Simulation summary

Compound & Case & Theory & Remark & NQCC C_Q for ¹⁷O [MHz] & Electric-field-gradient (EFG) asymmetry η \\
\hline
amorphous InGaZnO4 & O atom (of a hydroxyl; neighbours Ga at 1.95 Å (which has 4 O), Ga at 2.07 Å (5 O), In at 2.53 Å (6 O); H at 0.981 Å; 0.98 Å from the defect) at interstitial H (charge -1; as a hydroxyl; nearest metals Ga at 2.5 Å, Ga at 2.5 Å, Zn at 2.6 Å, Zn at 3.0 Å and In at 3.3 Å) & r²SCAN & such values missed their lab check; a learned potential made the glass; it may ionize in a larger cell; metals trap two of the electrons, and in HSE06 such forms are almost never as stable as charge +1; includes a lasting rearrangement of the glass; the sign means little, as η is near 1 & 5.96 & 0.91 \\